Calculations on a neutral Ga vacancy in Sc2PdGa3 [P63/mmc] (36-atom cell) with r2SCAN meta-GGA yield a mean outward shift of the defect site's first shell of neighbours of -0.038 Å and a largest shift of a host atom of 0.226 Å.
With PET-MAD-S 1.6 (machine-learned potential), we obtain for Sc6PtTe2 [P-62m] (remark: without LO-TO splitting) a highest zone-center phonon of 254 cm⁻¹.
Calculations on S substituting for C in Ta3Al2C [P4132] (1 in 4) with HSE06 hybrid DFT (remark: doubtful: it includes the strain energy of another functional's geometry) yield a substitution energy of 0.69 eV.
With HSE06 hybrid DFT, we obtain for trigonal PdTl₂F₆ [#164] a lattice constant a of 6.005 Å.
With PET-MAD-S 1.6 (machine-learned potential), we obtain for tetragonal MgIrZn₂ [#119] (remark: without LO-TO splitting) a highest zone-center phonon of 320 cm⁻¹.
Calculations on the neutral point defect Y_Al (5-fold site) in tetragonal YAl₆ [#125] (28-atom supercell) with GGA-PBEsol yield a density of states within about 0.4 eV of the Fermi level of 0.394 states/eV per atom.
With GGA-PBEsol, we obtain for the (110) surface of Rb3O4F [I4/mmm] (11.4 Å film) a density of states within about 0.2 eV of the Fermi level of 1.404 states/eV per atom.
Calculations on the (11-20) surface of WTi2VC4 [R3m] (6.0 Å film) with r2SCAN meta-GGA yield a surface energy of 3.24 J/m².